ZnTlGaSe2Te2 (space group C2) by TASK => directionally averaged hole effective mass (harmonic mean) 0.254 mₑ
monoclinic manganous bromide (space group C2/m, monoclinic) by HSE06+D3(BJ) => directionally averaged hole effective mass (harmonic mean) 0.916 mₑ, max. atomic spin moment ms 4.647 μ_B [observed: MnBr2 (trigonal, P-3m1): ordered moment = 5 μB (for Mn, 1.35 K)]
monoclinic BiCrI₆ (space group C2, monoclinic) by rVV10 (remark: doubtful) => directionally averaged hole effective mass (harmonic mean) 1.718 mₑ
rhombohedral Zn₆S₅Se (space group R3m, rhombohedral) by PBEsol => directionally averaged hole effective mass (harmonic mean) 0.403 mₑ
orthorhombic ordered Cd₀.₇₅Hg₀.₂₅Se (space group Pmm2, orthorhombic) by r²SCAN => directionally averaged hole effective mass (harmonic mean) 0.151 mₑ, Hill-averaged shear modulus GH 14.86 GPa, VRH Young's modulus 40.67 GPa, VRH Poisson's ratio 0.369, aggregate compressional wave velocity VP 3.426 km s⁻¹
tetragonal NaMgSb (space group P4/nmm, tetragonal) by PBEsol => directionally averaged hole effective mass (harmonic mean) 0.386 mₑ
tetragonal Al₄BAs₅ (space group I-4m2, tetragonal) by r²SCAN => directionally averaged hole effective mass (harmonic mean) 0.266 mₑ
tetragonal InGa₂AlAs₄ (space group I-4, tetragonal) by LDA => directionally averaged hole effective mass (harmonic mean) 0.096 mₑ
PbCd5S4Se2 (space group P3m1) by BEEF-vdW => directionally averaged hole effective mass (harmonic mean) 0.427 mₑ
trigonal zirconium(IV) oxide (space group P3₁21, trigonal) by PBEsol (remark: doubtful) => directionally averaged hole effective mass (harmonic mean) 2.172 mₑ
tetragonal Ba₃Sc₂Cu₂O₅S₂ (space group I4/mmm, tetragonal), -0.5% (110) biaxial strain by r²SCAN => directionally averaged hole effective mass (harmonic mean) 1.288 mₑ, energy relative to the unstrained structure 0.584 meV per atom, mean biaxial stress (tension positive) -0.896 GPa
ZnAs2 (space group Pna21) by PBEsol => directionally averaged hole effective mass (harmonic mean) 0.420 mₑ [observed: ZnAs2 (monoclinic, P21/c): hole mass = 2.45 m_e]
tetragonal ordered Zr₀.₇₅Ti₀.₂₅O₂ (space group I-42m, tetragonal) by HLE17 => directionally averaged hole effective mass (harmonic mean) 1.882 mₑ
delafossite silver indium oxide, -2% (11-20) biaxial strain by LDA => directionally averaged hole effective mass (harmonic mean) 0.833 mₑ
Sb2SO6 (space group Ccce) by TASK => directionally averaged hole effective mass (harmonic mean) 1.095 mₑ, median optical transition energy E_med 7.545 eV
rhombohedral Sc₂CF₂ (space group R-3m, rhombohedral) by LDA (remark: doubtful) => directionally averaged hole effective mass (harmonic mean) 1.028 mₑ
orthorhombic Pb₂In₂O₅ (space group Immm, orthorhombic) by r²SCAN (remark: doubtful) => directionally averaged hole effective mass (harmonic mean) 2.208 mₑ
MgMnSe2 (space group P-4m2), +1% biaxial strain in the (001) plane by PBEsol => directionally averaged hole effective mass (harmonic mean) 0.354 mₑ, max. atomic spin moment ms 4.280 μ_B, magneto-crystalline anisotropy energy per atom (positive values indicate an easy axis) 0.028 meV per atom, volumetric magnetocrystalline anisotropy Kmc (positive for easy axis, negative for easy plane) 0.178 MJ/m³, orbital moment m_orb of the most strongly magnetic element 0.012 μ_B, energy relative to the unstrained structure 0.588 meV per atom
triclinic aluminum orthoarsenate (space group P1, triclinic) by PBEsol (remark: doubtful) => directionally averaged hole effective mass (harmonic mean) 5.505 mₑ
monoclinic SnSeO₅ (space group C2/c, monoclinic), under 1.5 GPa by PBEsol (remark: doubtful) => directionally averaged hole effective mass (harmonic mean) 2.730 mₑ
monoclinic Hg₂MgZn₃S₆ (space group Pm, monoclinic) by vdW-DF-C09 => directionally averaged hole effective mass (harmonic mean) 0.348 mₑ
orthorhombic C₃H₃BrO₂ (space group Cmc2₁, orthorhombic), under 1 GPa by PBEsol+D4 => directionally averaged hole effective mass (harmonic mean) 3.911 mₑ
monoclinic C₆H₁₈Si₂Se (space group C2/c, monoclinic) by r2SCAN+rVV10 (remark: doubtful) => directionally averaged hole effective mass (harmonic mean) 6.213 mₑ
tetragonal Sc₄In₃N₇ (space group I4/mmm, tetragonal), under 12 GPa by mBEEF => directionally averaged hole effective mass (harmonic mean) 0.490 mₑ, median optical transition energy E_med 5.901 eV
monoclinic CuAgSbO₃ (space group Pc, monoclinic) by r²SCAN (remark: doubtful) => directionally averaged hole effective mass (harmonic mean) 3.833 mₑ
trigonal BaRhO₆I (space group P312, trigonal) by TASK (remark: doubtful) => directionally averaged hole effective mass (harmonic mean) 4.948 mₑ
tetragonal lithium tetraselenophosphate (space group I-42m, tetragonal) by vdW-DF3-opt1 => directionally averaged hole effective mass (harmonic mean) 0.937 mₑ, Hill-averaged shear modulus GH 9.24 GPa, VRH Young's modulus 25.14 GPa, elastic stiffness coefficient c11 41.70 GPa, elastic stiffness coefficient c12 23.48 GPa
trigonal Mg₂BeCd₃Te₆ (space group P3m1, trigonal), -1.5% (0001) biaxial strain by r²SCAN => directionally averaged hole effective mass (harmonic mean) 0.343 mₑ, energy relative to the unstrained structure 3.527 meV per atom, mean biaxial stress (tension positive) -1.097 GPa
RbLi2BrCl2 (space group Immm) by PBEsol (remark: doubtful) => directionally averaged hole effective mass (harmonic mean) 1.396 mₑ
trigonal Ga₃Al₃P₄As₂ (space group P3m1, trigonal) by PBEsol => directionally averaged hole effective mass (harmonic mean) 0.251 mₑ, Hill-averaged shear modulus GH 46.40 GPa, VRH Young's modulus 116.7 GPa, elastic stiffness coefficient c11 150.4 GPa, elastic stiffness coefficient c12 49.18 GPa
β-dialuminium titanium pentaoxide (space group Cmcm, orthorhombic), uniaxially strained by -1% along [001] by PBEsol => directionally averaged hole effective mass (harmonic mean) 1.010 mₑ, energy relative to the unstrained structure 0.857 meV per atom, uniaxial stress σ (positive in tension) -2.493 GPa
Hg6TeS3Se2, sheet, +1.6% biaxial strain in its plane by SCAN => directionally averaged hole effective mass (harmonic mean) 0.245 mₑ